DFT results

(C$_{12}$H$_{14}$N$_{2}$)Cl$_{2}$ in P$\bar{1}$ by r2SCAN+rVV10 shifted to the HSE06 gap -> direct optical absorption onset E$_{onset}$ at 1 μm⁻¹ 3.34 eV, calculated optical absorption onset relative to E$_{g}$ 0.05 eV, direct optical absorption onset E$_{onset}$ at 10 μm⁻¹ 3.54 eV, 589 nm absorption coefficient due to k-conserving transitions 0.00 per μm, maximum theoretical PV efficiency for a 0.5-micrometer-thick absorber (direct absorption only) 2.0 %